| formula | symmetry | system | method | result |
|---|---|---|---|---|
| BaAl₄ | I4/mmm | +0.75% biaxial strain in the (001) plane | DFT-PBEsol | density of states within about 0.2 eV of the Fermi level 0.290 states/eV per atom; energy relative to the unstrained cell 0.783 meV/atom; mean in-plane stress, positive in tension 0.711 GPa |
| Lu₆TeSSe | Cm | - | DFT-r2SCAN | density of states within about 0.2 eV of the Fermi level 0.649 states/eV per atom |
| Co₂Pd₃Fe | Pmm2 | -1.5% uniaxial strain along [001], other dimensions held | AM05 | density of states within about 0.2 eV of the Fermi level 0.991 states/eV per atom; spin polarisation near the Fermi level -72.50 %; largest spin moment on one atom 2.914 μB |
| MnP-type WP | Pnma | +5.4% shear strain between [001] and [100] | vdW-DF-cx | density of states within about 0.2 eV of the Fermi level 0.408 states/eV per atom |